alpha-Al2O3 (R-3c), vanadium (V, which isn't a vacancy) on Al's site, in its lowest form at each charge
functional: DD-r2SCAN
remark: the supercell may bias an open shell's anisotropy; not checked against measurements
lowest principal value of the force dipole tensor at defect charge q = 0 (positive when it dilates the crystal): 7.1 eV
intermediate principal elastic dipole component, charge 0 (sign convention: positive = expansive): 8.3 eV
elastic dipole tensor, max. principal value (q = 0, > 0 for expansion): 8.3 eV

elemental silicon, S-vacancy complex, lowest formation energy configuration for each q
functional: DD-r2SCAN
remark: the spin is unsure
lowest principal value of the force dipole tensor at defect charge q = 0 (positive when it dilates the crystal): -29.2 eV
intermediate principal elastic dipole component, charge 0 (sign convention: positive = expansive): -9.7 eV
elastic dipole tensor, max. principal value (q = 0, > 0 for expansion): -2.0 eV